Computed values

Task: estimate the DFT-HSE06 result for Ge(Bi) (next to 1 Bi and 3 Pd) in PtPd3Bi8 (space group No. 148) (1-in-16 replacement).
Answer: substitution energy 0.47 eV

Q: What does rigid-ion Morse (force field) give for a (10-10)-oriented 2H delafossite CuAlO2 surface (12.3 Å thin film)?
A: The E_surf is 1.14 J m⁻².

Q: What does DFT-PBEsol give for Cs2NbBr2I4 (space group C2/m) (remark: without LO-TO splitting)?
A: The top zone-centre optical mode is 234 cm^-1.

Q: What does DFT-HSE06 give for neutral Au(As) in SrAu4As2 (space group No. 136) (28-site supercell)?
A: The DOS within ~0.4 eV of EF is 0.202 states/eV per atom.